Simulation summary

At the MACE-MPA-0 (machine-learned potential) level, MgRuSn₂O₆ (space group C2/m, #12) shows a bulk modulus of 108 GPa.
At the DFT (PBEsol) level, Cd2Y6Ga3Si (space group I4mm) shows a bulk modulus of 70 GPa.
According to rVV10, H2ScBr5 (space group P1) has a bulk modulus of 14 GPa.
At the DFT (PBEsol) level, Ti2IrSi2 (space group P4/mbm) shows a bulk modulus of 195 GPa.
According to PET-OMAD-S (machine-learned potential), SrMg₂ZnGa (space group I4mm, #107) has a bulk modulus of 39 GPa.
At the MACE-MPA-0 (machine-learned potential) level, K3Ta2AsO9 (space group P-3m1) shows a bulk modulus of 166 GPa.
At the PET-OMAD-S (machine-learned potential) level, Na₂CdTe₂ (space group P3m1, #156) shows a bulk modulus of 23 GPa.
According to MACE-MPA-0 (machine-learned potential), ordered In₀.₆Al₀.₄P₀.₄As₀.₆ (space group Imm2, #44) has a bulk modulus of 67 GPa.
At the PET-MAD-S 1.6 (machine-learned potential) level, ordered K₀.₅Na₀.₅AgSe (space group P-3m1, #164) shows a bulk modulus of 33 GPa.
At the BEEF-vdW level, NaAlSe₂ (space group P-3m1, #164) shows a bulk modulus of 49 GPa.
At the PET-OMAD-S (machine-learned potential) level, AgCu₆In (space group P-6m2, #187) shows a bulk modulus of 131 GPa.
According to HSE06 hybrid DFT, Sc3ZrCu2 (space group P4/mmm) has a bulk modulus of 81 GPa.
According to PET-OMat-S+D3(BJ) (machine-learned potential), BeZn3S2TeSe (space group Amm2) has a bulk modulus of 68 GPa.
At the DFT (PBEsol) level, NbMoSi (space group Ima2) shows a bulk modulus of 228 GPa.
At the DFT (PBEsol) level, Sc₄As₃N (space group Pm-3m, #221) shows a bulk modulus of 104 GPa.
According to PET-OMat-S (machine-learned potential), Sr2Au3Ga (space group Pmm2) has a bulk modulus of 48 GPa.
According to DFT (PBEsol), Ca3CuAl3Ge2 (space group P-62m) has a bulk modulus of 65 GPa.
According to HSE06 hybrid DFT, CaSn₂Sb (space group P4/mmm, #123) has a bulk modulus of 49 GPa.
According to DFT (PBEsol), AgSn₅ (space group Cmmm, #65) has a bulk modulus of 58 GPa.
According to PET-OMat-S (machine-learned potential), VNb2Mn3 (space group P4/mmm) has a bulk modulus of 208 GPa.
At the DFT (PBEsol) level, YRhAuCd (space group Pmmm, #47) shows a bulk modulus of 119 GPa.
According to DFT (PBEsol), BaAl₂PbO₆ (space group R-3, #148) has a bulk modulus of 103 GPa.
At the DFT (PBEsol) level, ordered NaCd₀.₅Zn₁.₅Al₀.₅Ga₀.₅Se₄ (space group P1, #1) shows a bulk modulus of 47 GPa.
According to rVV10, ReSSe (space group C2/m) has a bulk modulus of 49 GPa.
At the SevenNet-l3i5 (machine-learned potential) level, PtPd₂NiGe₂ (space group P-4m2, #115) shows a bulk modulus of 151 GPa.
According to DFT (PBEsol), ordered In₀.₅Al₀.₅S (space group C2/m, #12) has a bulk modulus of 28 GPa.
At the SevenNet-0 (machine-learned potential) level, Ga₂Al₃O₈ (space group C2/m, #12) shows a bulk modulus of 161 GPa.
According to PET-MAD-S 1.6 (machine-learned potential), YScAg₂ (space group P4/mmm, #123) has a bulk modulus of 70 GPa.
According to PET-OMAD-S+D3(BJ) (machine-learned potential), HfSe₂Br₂ (space group C2/m, #12) has a bulk modulus of 30 GPa.
At the PET-MAD-S 1.6 (machine-learned potential) level, ordered PtAl₀.₂₅Ga₀.₇₅Ge (space group P-43m, #215) shows a bulk modulus of 114 GPa.
At the DFT (PBEsol) level, Rb₂Te₅ (space group C2/m, #12) shows a bulk modulus of 19 GPa.
At the HSE06 hybrid DFT level, RhPt₅ (space group Cmmm, #65) shows a bulk modulus of 278 GPa.